Computed values

Ba3Zr2SnO9 (space group P-3m1) | DFT (PBEsol) | energy of mixing from BaSnO3 and BaZrO3 in the Pm-3m structure: -21.00 meV/atom